1. cubic AsCu3S4 in No. 215, neutral missing Cu atom (v_Cu), relative to the pure elements, supercell of 32 atoms: DFT (LDA) (remark: doubtful: it includes the strain energy of another functional's geometry) formation energy E_f 1.1 eV
2. tetragonal Ag3Au12Pd in No. 123, neutral missing Ag atom (v_Ag) (site 1 of 2), relative to the pure elements, supercell of 32 atoms: DFT-HSE06 (remark: doubtful: it includes the strain energy of another functional's geometry) formation energy E_f 0.7 eV
3. orthorhombic Mg3O8Sn2Zn in No. 44, neutral missing O atom (v_O) (next to 3 Mg and 1 Sn), relative to the pure elements, supercell of 28 atoms: mBEEF (remark: doubtful: it includes the strain energy of another functional's geometry) formation energy E_f 5.2 eV
4. MgTa3Fe8 in P3m1, neutral Ta vacancy (next to 12 Fe, 3 Mg and 1 Ta), 36-atom cell, from the pure elements: PET-OMat-S (machine-learned potential) formation energy E_f 3.2 eV
5. trigonal Ge7Nb10 in No. 162, neutral missing Ge atom (v_Ge) (6-fold site), germanium-rich, 34 atoms/cell: DFT (LDA) (remark: doubtful: it includes the strain energy of another functional's geometry) formation energy E_f 2.0 eV
6. half-Heusler BiGdNi, neutral native Ni interstitial (Ni_i), relative to the pure elements, supercell of 24 atoms: MACE-MPA-0 (machine-learned potential) formation energy E_f 1.5 eV
7. hexagonal B2Hf, neutral O in an interstitial position (O_i), hafnium-rich, 24 atoms/cell: MACE-MPA-0 (machine-learned potential) formation energy E_f 0.6 eV
8. MoCr4 in I4/m, neutral Cr vacancy, 25-atom cell, Mo-rich: DFT-r2SCAN formation energy E_f 3.1 eV
9. tetragonal La2MnNZn in No. 123, neutral Zn antisite on the La site (Zn_La), relative to the pure elements, supercell of 30 atoms: DFT (LDA) (remark: doubtful: it includes the strain energy of another functional's geometry) formation energy E_f 3.0 eV
10. orthorhombic Co5NiPt6 in No. 71, neutral Ni antisite on the Co site (Ni_Co) (site 2 of 3), relative to the pure elements, supercell of 36 atoms: MACE-MPA-0 (machine-learned potential) formation energy E_f 0.0 eV
11. monoclinic Mg2PRu2 in No. 12, neutral H in an interstitial position (H_i), relative to the pure elements, supercell of 30 atoms: r2SCAN+D3(BJ)-ATM formation energy E_f 0.3 eV
12. orthorhombic AgBaS2SeY in No. 63, neutral missing Ba atom (v_Ba), relative to the pure elements, supercell of 36 atoms: DFT-PBEsol formation energy E_f 5.9 eV
13. In4Ga4As3Sb5 in P1, neutral Ga vacancy (site 3 of 4), 32-atom cell, from the pure elements: r2SCAN+rVV10 (remark: doubtful) formation energy E_f 2.4 eV
14. monoclinic Ge3Si5Sn2 in No. 8, neutral missing Sn atom (v_Sn) (next to 4 Ge), relative to the pure elements, supercell of 30 atoms: DFT-PBEsol formation energy E_f 2.3 eV
15. rhombohedral AlHf2N in No. 166, neutral native Al interstitial (Al_i), relative to the pure elements, supercell of 28 atoms: optB86b-vdW (remark: doubtful: it includes the strain energy of another functional's geometry) formation energy E_f 2.3 eV
16. rhombohedral Co7Ge3Si3Zr4 in No. 160, neutral missing Co atom (v_Co) (6-fold site), relative to the pure elements, supercell of 34 atoms: DFT (LDA) (remark: doubtful: it includes the strain energy of another functional's geometry) formation energy E_f 2.5 eV
17. Hf3PtSe8 in P-3m1, neutral Hf interstitial, 36-atom cell, from the pure elements: HSE06+D3(BJ) (remark: doubtful: it includes the strain energy of another functional's geometry) formation energy E_f -0.7 eV
18. Y3NbRu4 in P4/mmm, neutral Ru-on-Nb antisite, 32-atom cell, from the pure elements: r2SCAN+SOC (remark: doubtful: it includes the strain energy of another functional's geometry) formation energy E_f 2.7 eV
19. Cd4SSeTe2 in P-4m2, neutral H interstitial, 32-atom cell, from the pure elements: DFT (LDA) (remark: doubtful: it includes the strain energy of another functional's geometry) formation energy E_f 0.9 eV
20. orthorhombic MoNbSe8Ta2 in No. 44, neutral native Ta interstitial (Ta_i), relative to the pure elements, supercell of 24 atoms: DFT-HSE06 (remark: doubtful: it includes the strain energy of another functional's geometry) formation energy E_f -1.1 eV
21. rhombohedral Ge3PtTe4Y8 in No. 166, neutral missing Te atom (v_Te) (site 2 of 2), relative to the pure elements, supercell of 32 atoms: optB88-vdW (remark: doubtful: it includes the strain energy of another functional's geometry) formation energy E_f 4.0 eV
22. orthorhombic Mo3S2Te6W in No. 44, neutral native W interstitial (W_i), relative to the pure elements, supercell of 24 atoms: rev-vdW-DF2 (remark: doubtful: the cells may differ in a second way, such as a distortion that only some of them made, so their differences needn't come from the stated change) formation energy E_f 4.1 eV
23. tetragonal Cd2MgSe4Zn in No. 111, neutral native Cd interstitial (Cd_i), relative to the pure elements, supercell of 32 atoms: PET-OMAD-S (machine-learned potential) formation energy E_f 2.2 eV
24. Ge2Si3 in I-4m2, neutral Si vacancy (site 2 of 3), 30-atom cell, Ge-rich: DFT-HSE06 (remark: doubtful: it includes the strain energy of another functional's geometry) formation energy E_f 4.3 eV